Computed values

Q: What does r2SCAN+rVV10 give for CuAu-I ordered InGaAs2 in P-4m2?
A: The shear modulus is 36 GPa and the Young's modulus is 91 GPa.

Task: estimate the r2SCAN result for H9 La1 Yb3 in P3m1, #156 (remark: the magnetic order is undecided).
Answer: largest atomic moment 0.24 μB, magnetisation 0.05 T, size of the spin polarisation at Fermi level 72 % and lead of parallel spins over the best other order 0.0 meV per magnetic atom

Task: estimate the r2SCAN result for the Hf1 O8 Ta2 Zn1(010) surface in C2/c, #15 (against: SiC).
Answer: semilocal ionisation energy 7.62 eV and semilocal electron affinity 3.09 eV

Task: estimate the HSE06 result for O4 Pt1 Zn2 in P4₁22, #91.
Answer: volume 11.1 Å³/atom

Q: What does r2SCAN give for Nd2 O5 Sr2 in Cmcm, #63 (elements: metals)?
A: The energy of the cheapest swap of two unlike atoms is 0.18 eV.

Task: estimate the r2SCAN result for the Fe1 Ni2 Zn1(112) surface in I4/mmm, #139.
Answer: surface energy 1.94 J/m2

Task: estimate the r2SCAN result for SiC in R-3m.
Answer: density 3.04 g/cm³ and cohesive energy 6.06 eV/atom
Experiment gives SiC (mixed 4H and 6H, P63mc) a density of 3.21 g/cm³ (ceramic, sintered with 1.5 wt% C added, about 0.6 wt% O in powder). Experiment gives SiC (phase not stated) a cohesive energy of 1250 kJ/mol.

Q: What does r2SCAN+rVV10 give for Ga1 Mg2 N4 Sb1 in P2/c, #13?
A: The energy of formation is -0.50 eV/atom.

Q: What does r2SCAN+rVV10 give for the Cl2 In1 Tl1(101) surface in P4mm, #99?
A: The surface energy is 0.29 J/m2.

Task: estimate the a learned potential, on a structure that the potential relaxed and DFT didn't result for TlCaN in P4/nmm.
Answer: volume by a learned potential, on a structure that it relaxed and DFT didn't 18.66 Å³ per atom, formation energy by a learned potential, on a structure that it relaxed and DFT didn't -0.423 eV per atom and energy above rivals by a learned potential, on a structure that it relaxed and DFT didn't 94 meV per atom

Task: estimate the r2SCAN result for a H interstitial defect in Be1 Mo1 Si1 in Pnma, #62.
Answer: binding energy of one added H atom -0.72 eV, volume that one added H atom takes up 2.4 Å³ and change of the cell's net moment with one H atom added 0.00 μB

Q: What does r2SCAN+rVV10, against HSE06's band edges give for an Ag self-interstitial in Ag1 I1 S2 W1 in P2/c, #13?
A: The defect's donor level, below the conduction-band bottom is 0.51 eV, the defect's acceptor level, above the valence-band top is 1.21 eV and the defect's deepest level, from the nearer band edge is 0.51 eV.

Task: estimate the HSE06 result for Ag1 K2 Nb1 S4 in Fddd, #70.
Answer: calculated least direct gap 3.07 eV

Q: What does r2SCAN give for Co6 Ni5 Te2 in P4mm, #99?
A: The energy of formation is -0.01 eV/atom.

Task: estimate the r2SCAN result for Ga2 Rh4 Tl1 Zn1 in I4/mmm, #139.
Answer: energy of formation -0.49 eV/atom

Q: What does G0W0 with spin-orbit coupling give for Au2 Cl30 Na8 Te5 in P1̄, #2?
A: The calculated band gap is 3.61 eV.

Task: estimate the HSE06 result for Ag1 Cu1 Mg1 S4 Si1 in Pc, #7.
Answer: calculated band gap 3.13 eV

Q: What does r2SCAN give for the Fe6 Ta6 W1(101̄4) surface in R3̄m, #166?
A: The surface energy is 3.10 J/m2.

Task: estimate the r2SCAN result for C16 Mn1 Nb15 in Im3̄m, #229.
Answer: bulk modulus 294 GPa

Q: What does r2SCAN give for ordered Hf₀.₅Zr₀.₅O₂ in P2₁, #4?
A: The energy of formation is -3.78 eV/atom.

Task: estimate the r2SCAN+rVV10 result for Cs1 N4 Ta1 W1 in P3̄m1, #164.
Answer: bulk modulus 51 GPa

Task: estimate the r2SCAN+rVV10 result for F4 Ge9 Se16 in I4̄, #82.
Answer: density 4.57 g/cm³, energy above competing phases 14 meV/atom and cohesive energy 3.55 eV/atom

Q: What does r2SCAN+rVV10 give for Ca3 Ge1 S2 Se2 in Cm, #8?
A: The binding energy of a hydrogen-like donor is 12.4 meV, the orbital radius of a hydrogen-like donor is 35.4 Å and the static permittivity that screens a point charge is 16.2.

Task: estimate the r2SCAN result for Ge1 Mg63 N48 Zn8 in Cm, #8.
Answer: calculated band gap 0.99 eV